- Sn5Ge5Si2 [#6], bismuth incorporated on the germanium sublattice (Bi_Ge) (next to 1 Ge and 3 Sn), on 1 of 10 sublattice sites: revTPSS density of states within about 0.4 eV of the Fermi level 0.174 states/eV per atom
- Y2RuCo [P4/mmm], Ni substituting for Ru, 1 in 8: DFT-HSE06 density of states within about 0.4 eV of the Fermi level 0.385 states/eV per atom
- RhPt2Zn [Cmmm], neutral Pt vacancy, 32-atom cell: DFT-PBEsol density of states within about 0.4 eV of the Fermi level 0.791 states/eV per atom
- LaIr3Pt2 [#191], potassium incorporated on the lanthanum sublattice (K_La), on 1 of 6 sublattice sites: DFT-PBEsol density of states within about 0.4 eV of the Fermi level 0.879 states/eV per atom
- CoCuIn3 [#156], aluminum incorporated on the indium sublattice (Al_In) (next to 3 Co and 3 Cu), on 1 of 18 sublattice sites: r²SCAN+rVV10 density of states within about 0.4 eV of the Fermi level 0.391 states/eV per atom
- SrPt3Al2 [#191], indium incorporated on the aluminum sublattice (In_Al), on 1 of 12 sublattice sites: DFT-r2SCAN density of states within about 0.4 eV of the Fermi level 0.284 states/eV per atom
- Ta7Mo [#47], tungsten incorporated on the tantalum sublattice (W_Ta) (site 4 of 5), on 1 of 28 sublattice sites: HISS density of states within about 0.4 eV of the Fermi level 0.840 states/eV per atom
- Au2Cu3InSn6 [#8], neutral tin-site vacancy (V_Sn) (next to 2 Au, 3 Cu, 1 In and 3 Sn), 36 atoms/cell: r²SCAN+D3(BJ)+SOC density of states within about 0.4 eV of the Fermi level 0.368 states/eV per atom
- Cu3AsS4 [I-42m], Te substituting for Cu (site 1 of 2), 1 in 12: r²SCAN+rVV10 density of states within about 0.4 eV of the Fermi level 0.347 states/eV per atom
- CaRu2Zn2B [P4/mmm], neutral Ru vacancy, 24-atom cell: r²SCAN+SOC density of states within about 0.4 eV of the Fermi level 0.574 states/eV per atom
- TiFeSi [#62], neutral iron-site vacancy (V_Fe), 24 atoms/cell: DFT-HSE06 density of states within about 0.4 eV of the Fermi level 0.292 states/eV per atom
- Mn2CoGa [F-43m], Ti substituting for Co, 25% Ti: DFT-r2SCAN (remark: doubtful) density of states within about 0.4 eV of the Fermi level 0.638 states/eV per atom, spin polarisation near the Fermi level -32.96 %, net spin moment of the cell 28.44 μB, largest spin moment on one atom 3.622 μB
- ScRhGaAl4 [#123], neutral rhodium-site vacancy (V_Rh), 28 atoms/cell: r²SCAN+SOC density of states within about 0.4 eV of the Fermi level 0.310 states/eV per atom
- Au5Ag [#187]: r²SCAN+D4 density of states within about 0.4 eV of the Fermi level 0.271 states/eV per atom
- La3ZnO [#74], neutral oxygen-site vacancy (V_O), 30 atoms/cell: DFT-PBEsol density of states within about 0.4 eV of the Fermi level 0.848 states/eV per atom
- TiRuCoGe [F-43m]: DFT-PBEsol density of states within about 0.4 eV of the Fermi level 0.617 states/eV per atom, spin polarisation near the Fermi level 46.29 %, largest spin moment on one atom 0.823 μB
- Y2Co2Ga [#127], neutral gallium-site vacancy (V_Ga), 30 atoms/cell: r²SCAN+rVV10 density of states within about 0.4 eV of the Fermi level 0.817 states/eV per atom, spin polarisation near the Fermi level -33.63 %, net spin moment of the cell 11.71 μB, largest spin moment on one atom 1.415 μB
- Heusler TaCo2Ga: DFT-PBEsol density of states within about 0.4 eV of the Fermi level 0.565 states/eV per atom, spin polarisation near the Fermi level -5.57 %, largest spin moment on one atom 0.945 μB, magnetocrystalline anisotropy (positive for an easy axis) 0.000 meV/atom, magnetocrystalline anisotropy per volume (positive for an easy axis) 0.000 MJ/m³, orbital moment of the most magnetic element 0.055 μB
- ZrNb2MoS8 [#156]: r²SCAN+rVV10 (remark: doubtful: a missing or small moment may come from starting with too little spin, or none) density of states within about 0.4 eV of the Fermi level 0.426 states/eV per atom, largest spin moment on one atom 0.000 μB
- Co2AlSi2 [#164], magnesium incorporated on the silicon sublattice (Mg_Si), x_Mg = 8.33%: DFT (LDA) density of states within about 0.4 eV of the Fermi level 0.451 states/eV per atom
- YCo2P2 [#129], zinc incorporated on the cobalt sublattice (Zn_Co) (4-fold site), on 1 of 16 sublattice sites: DFT-HSE06 (remark: doubtful: the cells may be in different spin or electronic states, so their differences needn't come from the stated change) density of states within about 0.4 eV of the Fermi level 0.211 states/eV per atom, spin polarisation near the Fermi level 2.42 %, net spin moment of the cell 10.17 μB, largest spin moment on one atom 1.629 μB
- Ge7SiC4 [#156]: rev-vdW-DF2 density of states within about 0.4 eV of the Fermi level 0.181 states/eV per atom
- ScZrZn2 [Fm-3m], neutral Zn-on-Sc antisite, 32-atom cell: r²SCAN+SOC density of states within about 0.4 eV of the Fermi level 0.707 states/eV per atom
- Mg14CuAl [P-6m2]: PBEsol+D3(BJ) density of states within about 0.4 eV of the Fermi level 0.353 states/eV per atom